{"compound": "La2ScIr4Sb3", "space_group": "C222", "method": "r2SCAN", "lattice parameter along the a axis [Å]": 6.139, "cell parameter along the b axis [Å]": 18.42, "unit-cell parameter c [Å]": 11.42}